Calculated properties

With DFT (r2SCAN), we obtain for Si3Ge (P-4m2) with Pb on 2.08% of the Si sites (7.5×10²⁰ cm⁻³) (ordered alloy, periodic array of neutral dopants, site beside 2 Si and 2 Ge, at the undoped r2SCAN lattice, site symmetry mm2) (remark: not checked against measurements; another form is close in energy, and other methods may prefer it) a mean nearest-neighbour distance of lead of 2.598 Å, a shortest Pb nearest-neighbor distance of 2.581 Å, a maximum nearest-neighbour distance of Pb of 2.615 Å, a Pb off-center displacement of 0.00 Å, an average nearest-neighbor distance of the replaced atom in the undoped crystal of 2.379 Å and a mean lattice strain Δa/a on cell relaxation of 0.378 %.
With DFT (r2SCAN), we obtain for the Ia-3 phase of In2O3 with lead incorporated at 1.56% of its indium sites (4.8×10²⁰ dopants per cm³) (neutral dopants in a periodic supercell, site with 6 O neighbours, lattice fixed at the undoped host's r2SCAN values, site symmetry 2) (remark: not checked against measurements; another form is close in energy, and other methods may prefer it) a mean nearest-neighbour distance of lead of 2.216 Å, a shortest Pb nearest-neighbor distance of 2.162 Å, a maximum nearest-neighbour distance of Pb of 2.256 Å, a Pb off-center displacement of 0.01 Å, an average nearest-neighbor distance of the replaced atom in the undoped crystal of 2.189 Å and a mean lattice strain Δa/a on cell relaxation of 0.131 %.